DFT results

[GGA-PBE] CrO9W2 (P-3m1, No. 164), on the lattice of W2MoO9: density of states within about 0.4 eV of the Fermi level = 0.447 states/eV per atom
[GGA-PBE] hexagonal GeSb2Te4 (R-3m, No. 166), +3.6% shear strain between [11-20] and [1-100]: mean distance to the nearest neighbour = 2.982 Å, shortest distance from Ge to its first shell of neighbours = 2.963 Å, longest distance from Ge to its first shell of neighbours = 3.003 Å
[GGA-PBEsol] BiNi2Sn (P-6m2, No. 187): formation energy = -0.18 eV/atom
[r²SCAN] S3SeTeZn5 (Imm2, No. 44), -1% biaxial strain in the (001) plane: energy relative to the unstrained cell = 1.274 meV/atom, mean in-plane stress, positive in tension = -0.807 GPa
[mBJ] SnGeO4 (Pmn21), +1% uniaxial strain along [100]: hole mass (harmonic mean over directions) = 1.891 m_e
[GGA-PBEsol] O4SiTi (Cmmm, No. 65), on the lattice of SnSiO4: calculated band gap = 0.99 eV
[LAK] AgBiInNi3 (P3m1, No. 156): density of states within about 0.2 eV of the Fermi level = 0.449 states/eV per atom
[GGA-PBEsol] Mo2RuCo (P4/mmm), on the lattice of Ta2RuCo: density of states within about 0.2 eV of the Fermi level = 1.770 states/eV per atom, mean Fermi velocity = 2.459 10⁵ m/s, spin polarisation near the Fermi level = -14.24 %, largest spin moment on one atom = 1.493 μB